{"compound": "V2CoC2", "space_group": "I4/mmm", "method": "r2SCAN", "formation enthalpy [eV atom⁻¹]": -0.40}